Calculated properties

Within rev-vdW-DF2, Sn substituting for one Ir atom in the first layer of the Ir(100) surface (remark: this method missed its lab check on pure metals; the real surface reconstructs, unlike this one) is found to have an E_f(Sn_Ir) with μ_Sn from solid α-Sn and μ_Ir from solid Ir of -1.83 eV and a segregation energy ΔE_seg referenced to a like site 3.8 Å beneath the surface (negative values favour this site) of -2.53 eV.

Within dielectric-dependent range-separated hybrid r²SCAN, free-standing single layer of 1T-HfS2 with one adsorbed antimony atom (remark: depends on the cell's size; such values missed their lab check) is found to have an ε(0/1-) − E_v of 2.57 eV, an E_c − ε(0/1-) of 0.48 eV and an ε(0/-1) vs. vacuum of -4.92 eV.

Within ωB97M-V/SMD//B3LYP-D4, the aqueous cleavage of the Si-O bond of SiF2-O in the ring SiF2O(SiH2O)3 (a cluster model of SiO2) by F⁻ (3 additional explicit water molecules, 1 M etchant, associative mechanism) (remark: this method missed its lab check) is found to have a ΔE‡_elec(gas) contribution to ΔG‡ (25 °C) of 128.3 kJ/mol, a continuum solvation contribution to ΔG‡ at 25 °C of -77.6 kJ/mol, a ΔZPE‡ at 25 °C of -8.9 kJ/mol, a thermal contribution to the activation enthalpy (excluding zero-point energy) at 25 °C of -7.7 kJ/mol and an entropic component of the activation free energy (−TΔS, 25 °C) of 17.3 kJ/mol.

The reaction Mo(MeCp)(CO)2(NO) → O* + C8H7MoNO2* (Mo(MeCp)(CO)2(NO) = dicarbonyl(methylcyclopentadienyl)(nitrosyl)molybdenum) at a full inhibitor layer of acetic acid (bound by AcOH → C2H3O* + O* + ½ H2; 3.9 per nm²), less one molecule per cell, on Mo (110), bare (1.54 nm² periodic slab model) was studied in r²SCAN+rVV10 (remark: not checked against measurements), where its energy of the adsorbed products relative to the separated reactants equals -6.22 eV.